First-principles data

| Compound | Space group | System | Method | Remark | Result |
|---|---|---|---|---|---|
| HfZrO4 | Pc | interstitial O next to interstitial O, polar orthorhombic phase, Hf and Zr in alternate (001) planes, charge +1, spin 1/2, about C1 symmetry, nucleus: Hf with 8 O at 2.05 to 2.36 Å, 2.19 Å from the atom with the most spin | DD-PBE0 on HSE06 geometries | this charge is never the stable one | atomic spin population (Voronoi partitioning) -0.008 electrons |
| Sc:ZrO$_{2}$, monoclinic P21/c, with Sc on 6.25% of cation sites, compensating V_O on 1.56% and uncompensated V_O on 3.12% of O sites | - | stress-free, one quasi-random Zr30Sc2O61 cell | HSE06 | not checked against measurements | average clamped static dielectric constant 19.1; ε$_{∞}$ (mean) 4.93; smallest eigenvalue of the static ε$_{r}$ tensor at zero strain change 16.6; intermediate principal static dielectric constant (strain-clamped) 19.7; maximum principal static dielectric constant, strain-clamped 21.1 |
| gaseous Bi(iPr)3 | - | - | PBE0-D3(BJ) | - | μ 0.46 D; energy of the highest-lying occupied molecular orbital -6.10 eV; calculated energy difference between the LUMO and the HOMO 5.89 eV; zero point energy 732.8 kJ/mol; standard molar entropy S°_m(298 K) 526 J/(mol K); harmonic ν̃ of the most intense IR band 3014 cm-1 |
| RhAl | Pm-3m, #221 | interstitial C | PBEsol + defect scattering theory | not checked against measurements | specific residual resistivity (dilute limit) 32.8 μΩ cm per at.% |